At the r2SCAN+rVV10 level, zirconium-doped wurtzite Al0.75Sc0.25N (6.25% of the cation sites) with 2.08% compensating cation vacancies ((0001) film, biaxial strain ε = +2%, one Al32Sc12Zr3N48 quasirandom cell, no domain walls) (remark: not checked against measurements; functionals disagree widely) shows an e33 piezoelectric coefficient of 3.28 C m⁻².
According to transition-state theory on r2SCAN+rVV10, B2H6 adsorbed on clean Si0.5Ge0.5(100)-p(2×2) with buckled dimers (in-plane cell area 1.22 nm², pressure of the gas 10 Pa) (remark: not checked against measurements; one random arrangement of the alloy) has a lg θeq for molecular adsorption at 250 °C, with no reactions considered of -7.5.
At the r²SCAN level, tetragonal (P42/nmc) Hf0.5Zr0.5O2 with uncompensated vacancies on 1.56% of the O sites (stress-free, one quasi-random Hf16Zr16O63 cell) (remark: not checked against measurements) shows a shortest pseudocubic lattice parameter of 5.073 angstrom, a second-longest pseudocubic lattice parameter of 5.073 angstrom and a longest pseudocubic lattice constant of 5.208 angstrom.
According to RPBE//rev-vdW-DF2, the reaction Mo(EtCp)2* + O* → Mo(EtCp)* + cyclo[C(CH2CH3)(O)CHCHCHCH]* on Mo(110) (remark: the saddle is only one stage's, and another may be higher; a lower path, on which other bonds change too, may exist; DFT didn't follow the whole path) has an ETS − EIS, with the reactants adsorbed separately as the initial state of 2.83 eV.
At the r²SCAN level, an O atom (bonded to 4 Hf at 2.10 to 2.35 Å; 3.9 Å into the monoclinic HfO2(010) from the electrode's outer plane) in a stack of monoclinic HfO2(010) between W(110) electrodes (remark: one small model of the interface) shows a ground-state net Bader charge on the oxygen atom of -1.38 e and a screening charge (electrons gained) on the core-hole atom in bands within roughly 1 eV of EF of -0.01.
According to r2SCAN ΔSCF on r2SCAN+rVV10 geometries, a surface Rh atom (bonded to 9 Rh, and to S of the adsorbate; 0.1 Å above the adsorbate-free surface's top heavy atom; one of 3 alike) beside adsorbed atomic S on clean Rh(111) (coverage 1.01 × 10¹⁴ cm⁻²) has an EB(Rh 3d5/2) (EF = 0, calibrated to one experimental line) of 307.08 eV, a Rh 3d5/2 relative binding energy (substrate line set to zero) of -0.14 eV, an initial-state contribution to the Rh 3d5/2 core-level shift relative to the substrate peak of -0.28 eV and a final-state contribution to the Rh 3d5/2 core-level shift relative to the substrate peak of 0.14 eV.
According to r²SCAN, an In atom (bonded to 4 O; to 5 O without the defect; 2.19 Å from the defect) at an O vacancy holding one H (charge -1; as H on metal; the missing O was bonded to 3 In; nearest metals In at 1.8 Å, In at 1.9 Å, In at 2.2 Å, In at 3.5 Å and In at 3.5 Å) in In2O3 with an amorphous structure (remark: not checked against measurements; a learned potential made the glass; it may ionize in a larger cell; metals trap two of the electrons, and in HSE06 such forms are almost never as stable as charge +1; without the cell's charged background, about 0.2 eV higher per unit of positive charge; with the core hole its sign may differ) has an initial-state contribution to the In 1s binding energy shift from the average over In atoms in the defect-free film of 0.26 eV and an initial-state chemical shift of the In 1s XPS binding energy from the same atom's defect-free value of -0.02 eV.
According to PBEsol ΔSCF on r2SCAN+rVV10 geometries, a Ti atom (in C4H13N2OTi; bonded to 2 N and O, and to 2 O of the surface) of the adsorbed product of the step O-Ti(NMe2)3* + H2O → O-Ti(NMe2)2(OH)* + HNMe2 (earlier: Ti(NMe2)4 binds at O-H and loses NMe2 as HNMe2) on hydroxylated anatase TiO2 (001) facet with 4.7 singly coordinated OH groups per nm² (coverage 0.78 × 10¹⁴ cm⁻²) (remark: its lab check passed, but had no case like this; the real surface's full reconstruction is left out; its calibration, in a metal, may not carry over; the product may have lower forms; less sure for a transition metal in a compound) has a Ti 2p3/2 core-level binding energy (CLBE, from the surface's pre-adsorption vacuum level, aligned to one measured peak) of 461.45 eV.
According to harmonic transition-state theory on r2SCAN+rVV10//rev-vdW-DF2, the surface reaction CHC(C)NH2_ads → CC(C)NH2_ads + H_ads on single-crystal Co(0001) (remark: the same calculation in rev-vdW-DF2 missed its lab check on barriers) has a log10(kf/s⁻¹) at 200 °C of 5.0, a log10(kf/s⁻¹) at 300 °C of 6.4, a log10(kf/s⁻¹) at 400 °C of 7.4 and a log10 of the reverse reaction rate per site in s⁻¹ at unit coverages and 300 °C of 7.1.
According to r2SCAN ΔSCF, antimony replacing hafnium (Sb_Hf) in ordered Hf0.5Zr0.5O2 (space group Pc) (polar orthorhombic phase, Hf and Zr in alternate (001) planes, charge -1, atom: O with 2 Zr at 2.12 to 2.16 Å, 1 Hf at 2.20 Å and 1 Sb at 2.32 Å, 2.3 Å from the defect) (remark: such values missed their lab check) has an O 1s core-level shift relative to the same site in the perfect crystal of -0.54 eV, an O 1s core-level shift with respect to the site-averaged pristine bulk value of -0.33 eV, an O 1s BE shift due to initial-state effects, relative to the same lattice site in the pristine bulk of -0.30 eV and a final-state term of the O 1s CLS (referenced to the equivalent site in the defect-free bulk) of -0.24 eV.
At the r²SCAN level, an extra Cs atom in amorphous InGaZnO4 (charge +1, Fermi level at mid-gap, mean over cells' lowest sites) (remark: not checked against measurements; a learned potential made the glass) shows a heat of solution relative to bulk Cs of -1.26 eV and a dissolution energy with respect to a free Cs atom of -1.93 eV.
At the ωB97M-V//r2SCAN+rVV10 level, the reaction Hf(acac)3* + F* → HfF(acac)3(g) at the added Hf atom (originally bonded to 6 F) on HfF4(100) surface with one added formula unit of HfF4 (1.52 nm² slab cell) (remark: not checked against measurements; a state may be metastable; crowded by its periodic images) shows an energy change on desorption of the etch product of 3.87 eV.
At the HSE06 level, silver replacing gallium (Ag_Ga) in InGaZnO4 (IGZO) (space group P2/m) (Ga and Zn ordered in rows, charge -1, spin 1/2, about Cs symmetry, nucleus: Ga with 5 O at 1.90 to 1.97 Å, 3.08 Å from the atom with the most spin) (remark: the isotropic part lacks core polarization) shows a ⁶⁹Ga isotropic hyperfine coupling of -30.7 MHz and an anisotropic part (A∥ − a_iso)/2 of the ⁶⁹Ga hyperfine interaction of 0.43 MHz.
At the TASK level, an As vacancy near the interface of Al2O3 on cation-terminated In0.5Ga0.5As(001) (7.9 Å into the In0.5Ga0.5As from interface 2, the lower cation-terminated (001) face of In0.5Ga0.5As against Al2O3, at a site bonded to 2 Ga + 2 In) (remark: one site in one model; one charge is only metastable; the defect moves or rebonds away from this site; not converged with the cell's size; the same calculation in HSE06 missed its lab check) shows a -1/-3 CTL relative to the In0.5Ga0.5As VBM of 1.00 eV.
At the r2SCAN+rVV10 with HSE06 band edges + a polaron self-interaction correction level, Zr on Cd's site in wurtzite CdS (space group P63mc) (remark: less sure for a partly filled d or f shell) shows a (2+/1+) thermodynamic transition level above the valence band edge of 1.78 eV and a (2+/1+) thermodynamic transition level below the conduction band edge of 0.45 eV.
According to scalar-relativistic r2SCAN, the isolated neutral O–Cr diatomic system (lowest-energy state found, classical scattering from the repulsive branch, Cr incident on O at rest, as a function of laboratory energy) (remark: not checked against measurements) has a Sn at 425 eV of 299 eV Å², a Sn at 1275 eV of 537 eV Å², a Sn at 4250 eV of 886 eV Å² and a Sn at 12750 eV of 1110 eV Å².